orthorhombic AlYGe [Cmcm, orthorhombic], (0 0 1)-oriented surface, half a layer of Al termination above YGe
functional: r²SCAN
work function φ: 4.00 eV